hexagonal B₁₀Hf₇N₂ in P-6m2
functional: r²SCAN
calculated band gap: 0.00 eV

monoclinic Mn₁₁S₁₁SeSr in Cm
functional: HSE06
formation energy: -1.22 eV/atom

rhombohedral Ga₄Li₃SbTe₆ in R3
functional: r²SCAN
volume: 29.7 Å³/atom

cubic CSbSc₃ in Pm-3m, (310) face
functional: r²SCAN+rVV10
surface energy: 1.52 J/m2